Q: What does r2SCAN+rVV10 give for C10H13N3O3 (space group P21)?
A: The per-atom electron population of the occupied C(2p) states is 2.8, the occupied C 2p band center relative to the valence band maximum is -5.66 eV, the per-atom electron population of the occupied H(1s) states is 0.6, the occupied H 1s band center relative to the valence band maximum is -6.04 eV, the per-atom electron population of the occupied O(2p) states is 4.5 and the occupied O 2p band center relative to the valence band maximum is -3.85 eV.

Task: estimate the r2SCAN result for hexagonal Ti$_{6}$MnSn$_{2}$ (space group P-62m) (remark: metallic, and in good metals electrons carry most of the heat).
Answer: ratio of bulk to shear moduli (K/G) 1.95, P-wave velocity V$_{P}$ 5.58 km s⁻¹, speed of sound (transverse waves) 3.08 km s⁻¹, Debye sound velocity v$_{D}$ 3.43 km s⁻¹, Debye temperature (Θ$_{D}$) 392 K and lower limit of lattice thermal conductivity 0.96 W m⁻¹ K⁻¹